[MoO(NO3)(OH)2(H2O)2] (solvent: water), octahedral, doublet, ligand bound by 1 O; ligand, in any protonation state: nitrate by B3LYP-D4/C-PCM with 12 explicit outer waters → average distance between Mo and the ligand's coordinating O 2.122 Å, average Mo–O distance to the oxo ligands 1.682 Å, Mo–O(H) bond length (avg.) 1.945 Å, d_avg(Mo–OH₂) 2.250 Å, nHB donated to outer-shell waters 4, number of hydrogen bonds accepted from outer-sphere water molecules 6